Computed values

Compound; Space group; Theory; Remark; E_form [eV per atom]; experiment
Al₇PN₂Sb₄; #160; hybrid DFT (HSE06); doubtful: it includes the strain energy of another functional's geometry; -0.16; -
YSn₃N₄; #194; PET-OMAD-S (machine-learned potential); -; -0.18; -
Ta₂CoSi₂; #127; TM; -; -0.60; -
titanium(III) nitride; #194; DFT (PBEsol); -; -1.71; TiN (face-centred cubic, Fm-3m): formation enthalpy -336.6 kJ/mol (298 K)
C12H8N2Se4; P-1; HSE06+D3(BJ); -; 0.17; -
PdPb₃P₄; #121; SCAN; doubtful: it includes the strain energy of another functional's geometry; 0.11; -
Ir4HgAl3; P4/mmm; DFT (PBEsol); -; -0.49; -
ErLa₂O₄Cl; #123; DFT (r2SCAN); not the ground state; -3.54; -
Mo3Ni5; Pmm2; hybrid DFT (HSE06); -; 0.22; -
TaMoCN; P3m1; DFT (r2SCAN); -; -0.53; -
C6H5BrN2; P-1; PET-MAD-S 1.6+D3(BJ) (machine-learned potential); -; -0.04; -
Sr₃Mo₂Se₇; #139; PET-OMat-S (machine-learned potential); -; -0.94; -
Y₂Ni₂Si; #71; MACE-MPA-0 (machine-learned potential); -; -0.64; -
CeAu₂Si₂; #139; hybrid DFT (HSE06); doubtful: it includes the strain energy of another functional's geometry; -0.64; -
Ga₇Sb₃As₄; #160; r2SCAN+SOC; doubtful: it includes the strain energy of another functional's geometry; -0.33; -
La₂AgPb; #225; r2SCAN+rVV10; -; -0.53; -
Au₄MnSe₄; #121; hybrid DFT (HSE06); -; -0.07; -
In₄P₃Bi; #121; DFT (PBEsol); -; -0.09; -
Ti₉Al₃CN₂; #164; DFT (r2SCAN); -; -0.93; -
CuMgAlSe₃; #8; DFT-LDA; doubtful: it includes the strain energy of another functional's geometry; -0.79; -
TaAl2; P6422; DFT (PBEsol); -; -0.05; -
Nb₄AlC₂; #166; DFT (r2SCAN); -; -0.56; -
Rb₃TaTe₄; #217; PET-OMat-S (machine-learned potential); -; -0.79; -
CaPdSn4; Cmcm; PET-OMat-S (machine-learned potential); -; -0.42; -